Calculated properties

W solute atom at the Σ3 (111) symmetric tilt grain boundary about [1-10] in fcc Rh, substitutional at a Rh site 2.2 Å from the GB plane, one solute per 0.75 nm²
functional: r2SCAN
remark: this method missed its lab check
segregation energy from a substitutional site in bulk Rh (negative if bound): -0.06 eV